Simulation summary

manganese gallium selenide in I-4, tetragonal, double counting: following, kelvin: 600
functional: r²SCAN+DMFT at 600 K
share of the density of states projected onto magnetic ions at the poorer gap edge in dynamical mean-field theory (0 if there is no gap or a wide band sets it): 0.00 %

hexagonal magnesium boron nitride
functional: perturbation theory (r²SCAN)
ε_inf specified in the AMSET settings: 3.8

SrCaZn in P4/nmm, tetragonal
functional: r²SCAN+rVV10
magnetic moment per atom: 0.0 μB per atom

Ti3GeO8 in C222
functional: HSE06, on the structure from r²SCAN, of the electrons alone, at long wavelengths
birefringence Δn calculated with HSE06: 0.012
refractive index from the HSE06 hybrid functional: 2.203